With r²SCAN, we obtain for TiNi₂Cu [No. 119] a phonon-limited in-plane resistivity ρ_ab at 300 K of 8.509 micro-ohm cm, a phonon-induced electrical resistivity in the c direction at 300 K of 14.03 micro-ohm cm, a λ_ep of 0.151 and an electronic MFP λ_e (T = 300 K) of 14.81 nm.
With r²SCAN, we obtain for PtAuZn [No. 107] a phonon-limited in-plane resistivity ρ_ab at 300 K of 5.256 micro-ohm cm, a phonon-induced electrical resistivity in the c direction at 300 K of 5.194 micro-ohm cm, a λ_ep of 0.236 and an electronic MFP λ_e (T = 300 K) of 20.15 nm.